Simulation summary

intralayer interstitial Si in free-standing monolayer WSe2 (2H phase) by r2SCAN+rVV10 (remark: the same atoms are lower as another defect; not checked against measurements) => formation energy when neutral (from diamond-structure Si) 3.82 eV
antimony adatom on a free-standing trigonal-prismatic (2H) WS2 monolayer by rev-vdW-DF2 (remark: not checked against measurements) => ΔH_f (neutral, Δμ_Sb = 0, bulk Sb reference) 2.63 eV
Mo-substitutional Ag in freestanding ML 2H-MoS2 by rev-vdW-DF2 (remark: a lower bound, as the guest's own compounds aren't counted; not checked against measurements) => formation energy at q = 0 under molybdenum-rich conditions with face-centered cubic silver as the Ag source 6.77 eV, formation energy at q = 0 under sulfur-rich conditions with face-centered cubic silver as the Ag source 4.09 eV
sulfur adatom on a free-standing trigonal-prismatic (2H) MoTe2 monolayer by r2SCAN+rVV10 (remark: not checked against measurements) => E_f (q = 0) vs. α-S 0.95 eV
Co on Mo's site in free-standing monolayer 2H-MoSe2 by r2SCAN+rVV10 (remark: not checked against measurements) => neutral defect formation energy referenced to hcp Co and bcc Mo 3.44 eV